First-principles data

With r2SCAN, we obtain for Sr2Si5N8 (Pmn21) a bulk elastic modulus of 169 GPa.
With r2SCAN+rVV10, we obtain for La6Sn2SbSe3 (C2/m) a bulk elastic modulus of 60 GPa.